compound, space group, system, functional, result
GaIn5Se3S3, "Cm, No. 8", "sheet, layer count 1", HSE06+D3, average distance from each atom to its closest neighbor 2.519 angstrom; separation of the outermost nuclei along the surface normal 5.419 angstrom; cell parameter a 3.887 angstrom; lattice parameter b 20.26 angstrom
SnCd2GeAs4(100) surface, "I-42m, No. 121", 8.8 Å thick film, r2SCAN meta-GGA, average distance from each atom to its closest neighbor 2.549 angstrom; extent of the slab's atomic coordinates along the surface normal 8.942 angstrom; shortest interatomic distance 2.482 angstrom
GaCaLiF6(11-20) surface, "P312, No. 149", 10.2 Å thick film, HSE06 hybrid DFT, average distance from each atom to its closest neighbor 1.892 angstrom; extent of the slab's atomic coordinates along the surface normal 9.677 angstrom; shortest interatomic distance 1.745 angstrom
GaCu2La2(100) surface, "Immm, No. 71", 4.3 Å thick film, r2SCAN meta-GGA, average distance from each atom to its closest neighbor 2.637 angstrom; extent of the slab's atomic coordinates along the surface normal 2.501 angstrom; shortest interatomic distance 2.321 angstrom
BaPdP, I41md, "(100) surface, 6.6 Å film", r2SCAN meta-GGA, average distance from each atom to its closest neighbor 2.647 angstrom; extent of the slab's atomic coordinates along the surface normal 5.077 angstrom; shortest interatomic distance 2.360 angstrom
BiTi2Hf2Sb(100) surface, "I4mm, No. 107", 5.9 Å thick film, r2SCAN meta-GGA, average distance from each atom to its closest neighbor 2.838 angstrom; extent of the slab's atomic coordinates along the surface normal 4.520 angstrom; shortest interatomic distance 2.634 angstrom
Al4Ni3Ru(110) surface, "P4/mmm, No. 123", 10.4 Å thick film, r2SCAN meta-GGA, average distance from each atom to its closest neighbor 2.458 angstrom; extent of the slab's atomic coordinates along the surface normal 8.466 angstrom; shortest interatomic distance 2.375 angstrom
GaInSb2(110) surface, "I-42d, No. 122", 11.2 Å thick film, HSE06 hybrid DFT, average distance from each atom to its closest neighbor 2.695 angstrom; extent of the slab's atomic coordinates along the surface normal 9.723 angstrom; shortest interatomic distance 2.629 angstrom
Ag5Zr(110) surface, "P4/mmm, No. 123", 8.3 Å thick film, r2SCAN meta-GGA, average distance from each atom to its closest neighbor 2.870 angstrom; extent of the slab's atomic coordinates along the surface normal 6.235 angstrom; shortest interatomic distance 2.842 angstrom
AlAu2(001) surface, "Pnma, No. 62", 8.9 Å thick film, r2SCAN meta-GGA, average distance from each atom to its closest neighbor 2.603 angstrom; extent of the slab's atomic coordinates along the surface normal 7.386 angstrom; shortest interatomic distance 2.584 angstrom
Sc4Au3In, R-3m, "(11-20) surface, 12.0 Å film", r2SCAN meta-GGA, average distance from each atom to its closest neighbor 2.829 angstrom; extent of the slab's atomic coordinates along the surface normal 10.55 angstrom; shortest interatomic distance 2.711 angstrom
MgYAu4Zn2, R-3m, "(11-20) surface, 4.5 Å film", r2SCAN meta-GGA, average distance from each atom to its closest neighbor 2.718 angstrom; extent of the slab's atomic coordinates along the surface normal 2.461 angstrom; shortest interatomic distance 2.697 angstrom
Hg2Cd3S2Te3(11-20) surface, "R3m, No. 160", 4.4 Å thick film, r2SCAN meta-GGA, average distance from each atom to its closest neighbor 2.616 angstrom; extent of the slab's atomic coordinates along the surface normal 3.059 angstrom; shortest interatomic distance 2.464 angstrom
Ga2GeSe(110) surface, "I-42d, No. 122", 4.0 Å thick film, HSE06 hybrid DFT, average distance from each atom to its closest neighbor 2.434 angstrom; extent of the slab's atomic coordinates along the surface normal 3.100 angstrom; shortest interatomic distance 2.424 angstrom
RhTi2(001) surface, "I4/mmm, No. 139", 14.5 Å thick film, r2SCAN meta-GGA, average distance from each atom to its closest neighbor 2.646 angstrom; extent of the slab's atomic coordinates along the surface normal 12.84 angstrom; shortest interatomic distance 2.581 angstrom
HgP2(100) surface, "Pna21, No. 33", 4.9 Å thick film, HSE06 hybrid DFT, average distance from each atom to its closest neighbor 2.276 angstrom; extent of the slab's atomic coordinates along the surface normal 2.734 angstrom; shortest interatomic distance 2.168 angstrom
Y3Si(010) surface, "Pnma, No. 62", 9.0 Å thick film, r2SCAN meta-GGA, average distance from each atom to its closest neighbor 2.904 angstrom; extent of the slab's atomic coordinates along the surface normal 7.898 angstrom; shortest interatomic distance 2.860 angstrom
PtCo4Ir2(100) surface, "Imm2, No. 44", 5.2 Å thick film, DFT (PBEsol), average distance from each atom to its closest neighbor 2.442 angstrom; extent of the slab's atomic coordinates along the surface normal 3.837 angstrom; shortest interatomic distance 2.374 angstrom
CaMgCu, Pbcm, "(100) surface, 11.4 Å film", DFT (PBEsol), average distance from each atom to its closest neighbor 2.812 angstrom; extent of the slab's atomic coordinates along the surface normal 9.553 angstrom; shortest interatomic distance 2.705 angstrom
MnGeS4, "C2/m, No. 12", "sheet, 2-layer stack", r2SCAN+rVV10, average distance from each atom to its closest neighbor 2.355 angstrom; separation of the outermost nuclei along the surface normal 8.483 angstrom; average layer spacing d_avg 5.779 angstrom
In3BAs2Sb2(010) surface, "Cm, No. 8", 6.3 Å thick film, r2SCAN meta-GGA, average distance from each atom to its closest neighbor 2.400 angstrom; extent of the slab's atomic coordinates along the surface normal 4.891 angstrom; shortest interatomic distance 2.007 angstrom
In4Rh(001) surface, "P4/mmm, No. 123", 17.9 Å thick film, r2SCAN meta-GGA, average distance from each atom to its closest neighbor 2.732 angstrom; extent of the slab's atomic coordinates along the surface normal 14.99 angstrom; shortest interatomic distance 2.718 angstrom
NiPdCo3(001) surface, "Cmcm, No. 63", 6.0 Å thick film, DFT (PBEsol), average distance from each atom to its closest neighbor 2.418 angstrom; extent of the slab's atomic coordinates along the surface normal 4.429 angstrom; shortest interatomic distance 2.355 angstrom
Be2CdSe3, Fdd2, "(010) surface, 17.4 Å film", HSE06 hybrid DFT, average distance from each atom to its closest neighbor 2.273 angstrom; extent of the slab's atomic coordinates along the surface normal 15.73 angstrom; shortest interatomic distance 2.132 angstrom
Fe4Mo(110) surface, "I4/m, No. 87", 18.0 Å thick film, DFT (PBEsol), average distance from each atom to its closest neighbor 2.445 angstrom; extent of the slab's atomic coordinates along the surface normal 17.03 angstrom; shortest interatomic distance 2.398 angstrom
NiRu3Y4(100) surface, "I4/mmm, No. 139", 9.5 Å thick film, r2SCAN meta-GGA, average distance from each atom to its closest neighbor 2.806 angstrom; extent of the slab's atomic coordinates along the surface normal 7.283 angstrom; shortest interatomic distance 2.726 angstrom
Mo2TaTi2(0001) surface, "R-3m, No. 166", 13.9 Å thick film, r2SCAN meta-GGA, average distance from each atom to its closest neighbor 2.644 angstrom; extent of the slab's atomic coordinates along the surface normal 12.52 angstrom; shortest interatomic distance 2.576 angstrom
Ni2Pt(100) surface, "C2/m, No. 12", 3.9 Å thick film, r2SCAN meta-GGA, average distance from each atom to its closest neighbor 2.471 angstrom; extent of the slab's atomic coordinates along the surface normal 2.461 angstrom; shortest interatomic distance 2.430 angstrom
CuPtFe(100) surface, "Imm2, No. 44", 4.0 Å thick film, DFT (PBEsol), average distance from each atom to its closest neighbor 2.491 angstrom; extent of the slab's atomic coordinates along the surface normal 2.637 angstrom; shortest interatomic distance 2.326 angstrom
TaMnPt2, I4/mmm, "(100) surface, 3.9 Å film", DFT (PBEsol), average distance from each atom to its closest neighbor 2.667 angstrom; extent of the slab's atomic coordinates along the surface normal 2.445 angstrom; shortest interatomic distance 2.641 angstrom
Mn2Fe4Co, R3m, "(11-20) surface, 6.1 Å film", r2SCAN meta-GGA, average distance from each atom to its closest neighbor 2.465 angstrom; extent of the slab's atomic coordinates along the surface normal 5.634 angstrom; shortest interatomic distance 2.302 angstrom
Pt2MgSi2(010) surface, "C2/m, No. 12", 13.7 Å thick film, r2SCAN meta-GGA, average distance from each atom to its closest neighbor 2.452 angstrom; extent of the slab's atomic coordinates along the surface normal 12.73 angstrom; shortest interatomic distance 2.316 angstrom